Simulation summary

At the RPBE level, diffusion of the pair of substitutional Nb and a vacancy on Al sites along the Σ5 (310)[001] symmetric tilt grain boundary in L12 Al3Sc (remark: not checked against measurements) shows a migration barrier (along [001]) of 1.85 eV, a migration barrier (along [1-30]) of 3.47 eV, a migration barrier in the easiest direction minus the bulk's of 0.51 eV and a migration barrier in the easiest direction minus the bulk's, plus the segregation energy of -1.73 eV.

At the RPBE//rev-vdW-DF2 level, the reaction SiH2Cl2* → SiH2Cl* + Cl* on Si-terminated MnP-type RhSi(011) (axes b < a < c) precovered with 4.4 CH2CHCH2 per nm² (1.58 nm² surface supercell) (remark: the barrier may be too high, as the path starts above the reactants' lowest state; the layer rearranges into a higher form than its reference, and a lower one may exist; the reactant is unbound in this method, so this means little) shows an activation barrier from the adsorbed reactant of 3.75 eV.

According to r²SCAN, an In dangling bond (backed by two P and one O) with Si in place of the In near the interface of Al2O3 on In-terminated InP(001) (0.4 Å into the InP from interface 1, the upper cation-terminated (001) face of InP against Al2O3) (remark: one site in one model; one charge is only metastable; the defect moves or rebonds away from this site; a nearby site is lower; a lower state of another sort isn't counted; the same calculation in HSE06 missed its lab check) has a transition level above valence band of InP (0/-2) of 2.12 eV and a transition level above valence band of InP (-1/-2) of 1.61 eV.

At the r²SCAN on r²SCAN+rVV10 geometries level, the reaction Si-H + NH3 → Si-NH2 + H2 of one molecule with one Si-H bond in silicon-rich a-SiN:H ([H] = 13 at.%, cell composition Si52N56H16) (one 1.49 Å bond chosen as representative, whose attacked Si has 1 H, 2 N and 1 Si neighbours and whose leaving H has 1 Si) (remark: not checked against measurements; the glass is a bond-switching model) shows an energy of the molecule beside the bond before it reacts (relative to the free gas and the empty glass) of 1.26 eV.